Simulation summary

| Formula | Space group | System | Method | Remark | E$_{b}$ to the dislocation (E$_{b}$ > 0 attractive), E$_{F}$ − E$_{VBM}$ = 0.16 eV [eV] | E$_{b}$ to the dislocation (E$_{b}$ > 0 attractive), E$_{F}$ − E$_{VBM}$ = 0.42 eV [eV] |
|---|---|---|---|---|---|---|
| silicon (Si) | Fd$\bar{3}$m | Ga substituting for Si at the interstitial-type Frank partial, Burgers vector 1/3⟨111⟩, line along ⟨110⟩, fault plane (111), core structure: 5/7 ring, with every atom fourfold, one defect per 15.4 Å of line | r2SCAN meta-GGA | this method missed its lab check | 0.63 | 0.48 |